Computed values

With hybrid DFT (HSE06), we obtain for Pt replacing Ga (Pt_Ga) in monoclinic InGaZnO4 (indium gallium zinc oxide) (space group P2/m) (Ga and Zn ordered in rows, charge 0, spin 1/2, about Cs symmetry, nucleus: Pt with 5 O at 2.02 to 2.18 Å, part of the defect and with the most spin) (remark: transition-metal guests' couplings missed their lab check; much of the isotropic part may be the PAW potential's error; the orbital term is left out, and may be large) an isotropic ¹⁹⁵Pt hyperfine coupling constant A_iso of 1032 MHz.